{"compound": "barium gold germanide Ba₂Au₆Ge", "space_group": "P3̄m1", "method": "HSE", "theoretical band-gap energy [eV]": 0.00}
{"compound": "K4Pu3SbTe8", "space_group": "R-3m", "method": "r2SCAN+rVV10", "theoretical band-gap energy [eV]": 0.85}
{"compound": "Cu₂EuF₂Se₂Sr", "space_group": "P4mm", "method": "HSE", "theoretical band-gap energy [eV]": 2.16}
{"compound": "RbCdPdF6", "space_group": "Imma", "method": "HSE", "theoretical band-gap energy [eV]": 3.10}